| Compound | Theory | Remark | Result |
|---|---|---|---|
| BaHfₓGe₁₋ₓO₃ (x = 0.5)/Ba₀.₅Pb₀.₅Sn₀.₅Ti₀.₅O₃ heterostructure on a (001) Ba₀.₅Pb₀.₅Sn₀.₅Ti₀.₅O₃ substrate | a dielectric-dependent hybrid+SOC | - | valence-band offset (BaHf₀.₅Ge₀.₅O₃ minus Ba₀.₅Pb₀.₅Sn₀.₅Ti₀.₅O₃) -0.682 eV; computed bandgap of BaHf₀.₅Ge₀.₅O₃ 6.33 eV; computed bandgap of Ba₀.₅Pb₀.₅Sn₀.₅Ti₀.₅O₃ 4.09 eV |
| SrSnO₃/K₀.₅Ag₀.₅Ta₀.₇₅Sb₀.₂₅O₃ heterostructure on a (001) K₀.₅Ag₀.₅Ta₀.₇₅Sb₀.₂₅O₃ substrate | a dielectric-dependent hybrid+SOC | - | valence-band offset (SrSnO₃ minus K₀.₅Ag₀.₅Ta₀.₇₅Sb₀.₂₅O₃) -0.596 eV; computed bandgap of SrSnO₃ 4.53 eV; computed bandgap of K₀.₅Ag₀.₅Ta₀.₇₅Sb₀.₂₅O₃ 3.87 eV |
| Ba₀.₅Sr₀.₅Sn₀.₅Ti₀.₅O₃/BaTiO₃ heterostructure on a (001) SrZrO₃ substrate | a dielectric-dependent hybrid+SOC | - | valence-band offset (Ba₀.₅Sr₀.₅Sn₀.₅Ti₀.₅O₃ minus BaTiO₃) -0.463 eV; computed bandgap of Ba₀.₅Sr₀.₅Sn₀.₅Ti₀.₅O₃ 4.79 eV; computed bandgap of BaTiO₃ 3.01 eV |
| PbHfO₃/KTaₓNb₁₋ₓO₃ (x = 0.25) heterostructure on a (001) PbHfO₃ substrate | a dielectric-dependent hybrid+SOC | - | valence-band offset (PbHfO₃ minus KTa₀.₂₅Nb₀.₇₅O₃) 0.425 eV; computed bandgap of PbHfO₃ 3.48 eV; computed bandgap of KTa₀.₂₅Nb₀.₇₅O₃ 2.79 eV |
| LaAlₓY₁₋ₓO₃ (x = 0.5)/LaₓBi₁₋ₓScO₃ (x = 0.5) heterostructure on a (001) La₀.₅Bi₀.₅ScO₃ substrate | a dielectric-dependent hybrid+SOC | - | valence-band offset (LaAl₀.₅Y₀.₅O₃ minus La₀.₅Bi₀.₅ScO₃) -0.736 eV; computed bandgap of LaAl₀.₅Y₀.₅O₃ 6.71 eV; computed bandgap of La₀.₅Bi₀.₅ScO₃ 3.84 eV |
| InₓAl₁₋ₓP (x = 0.5)/ZnSe heterostructure on a (110) Ge substrate | HSE06+SOC | - | valence-band offset (In₀.₅Al₀.₅P minus ZnSe) 0.257 eV; computed bandgap of In₀.₅Al₀.₅P 2.17 eV; computed bandgap of ZnSe 2.32 eV |
| LaScO₃/LaLuO₃ heterostructure on a (001) Ba₀.₅Sr₀.₅ZrO₃ substrate | a dielectric-dependent hybrid+SOC | - | valence-band offset (LaScO₃ minus LaLuO₃) -0.218 eV; computed bandgap of LaScO₃ 5.98 eV; computed bandgap of LaLuO₃ 6.60 eV |
| Ge/InₓGa₁₋ₓP (x = 0.5625) heterostructure on a (110) Ge substrate | HSE06+SOC | - | valence-band offset (Ge minus In₀.₅₆₂₅Ga₀.₄₃₇₅P) 0.958 eV; computed bandgap of Ge 0.716 eV; computed bandgap of In₀.₅₆₂₅Ga₀.₄₃₇₅P 1.85 eV |
| Ge₁₋ₓSnₓ (x = 0.125)/Ge₁₋ₓSnₓ (x = 0.09375) heterostructure on a (001) Ge₀.₉₆₈₇₅Sn₀.₀₃₁₂₅ substrate | HSE06+SOC | - | valence-band offset (Ge₀.₈₇₅Sn₀.₁₂₅ minus Ge₀.₉₀₆₂₅Sn₀.₀₉₃₇₅) 0.0525 eV; computed bandgap of Ge₀.₉₀₆₂₅Sn₀.₀₉₃₇₅ 0.431 eV |
| ZnO/Mg0.125Zn0.875O on ZnO(10−10) | HSE06+SOC | this method failed a lab check: barrier for holes | valence-band offset (ZnO minus Mg₀.₁₂₅Zn₀.₈₇₅O) 0.105 eV |
| GaP/Hg0.1875Zn0.8125S on GaP(110) | HSE06+SOC | - | valence-band offset (GaP minus Hg₀.₁₈₇₅Zn₀.₈₁₂₅S) 0.751 eV; computed bandgap of GaP 2.22 eV; computed bandgap of Hg₀.₁₈₇₅Zn₀.₈₁₂₅S 2.55 eV |
| GaN/In₀.₁₂₅Al₀.₅Ga₀.₃₇₅N heterostructure on a (10−10) GaN substrate | HSE06+SOC | this method failed a lab check: barrier for holes | valence-band offset (GaN minus In₀.₁₂₅Al₀.₅Ga₀.₃₇₅N) 0.118 eV |
| MgS0.4375Se0.4375Te0.125/In0.9375Al0.0625As0.5P0.5 on InP(110) | HSE06+SOC | - | valence-band offset (MgS₀.₄₃₇₅Se₀.₄₃₇₅Te₀.₁₂₅ minus In₀.₉₃₇₅Al₀.₀₆₂₅As₀.₅P₀.₅) -1.36 eV; computed bandgap of MgS₀.₄₃₇₅Se₀.₄₃₇₅Te₀.₁₂₅ 3.18 eV; computed bandgap of In₀.₉₃₇₅Al₀.₀₆₂₅As₀.₅P₀.₅ 0.998 eV |
| PbZrₓSn₁₋ₓO₃ (x = 0.25)/SrZrₓSn₁₋ₓO₃ (x = 0.25) heterostructure on a (001) PbZr₀.₂₅Sn₀.₇₅O₃ substrate | a dielectric-dependent hybrid+SOC | - | valence-band offset (PbZr₀.₂₅Sn₀.₇₅O₃ minus SrZr₀.₂₅Sn₀.₇₅O₃) 1.14 eV; computed bandgap of PbZr₀.₂₅Sn₀.₇₅O₃ 3.79 eV; computed bandgap of SrZr₀.₂₅Sn₀.₇₅O₃ 5.23 eV |
| β-Al₀.₇₅In₀.₅Ga₀.₇₅O₃/β-(InₓGa₁₋ₓ)₂O₃ (x = 0.125) heterostructure on a (010) β-Al₀.₅Ga₁.₅O₃ substrate | a dielectric-dependent hybrid+SOC | this method failed a lab check: barrier for holes | valence-band offset (β-Al₀.₇₅In₀.₅Ga₀.₇₅O₃ minus β-In₀.₂₅Ga₁.₇₅O₃) 0.106 eV |
| β-(AlₓGa₁₋ₓ)₂O₃ (x = 0.375)/β-Al₁.₂₅In₀.₅Ga₀.₂₅O₃ heterostructure on a (001) β-Al₁.₂₅In₀.₅Ga₀.₂₅O₃ substrate | a dielectric-dependent hybrid+SOC | this method failed a lab check: barrier for holes | valence-band offset (β-Al₀.₇₅Ga₁.₂₅O₃ minus β-Al₁.₂₅In₀.₅Ga₀.₂₅O₃) 0.0881 eV |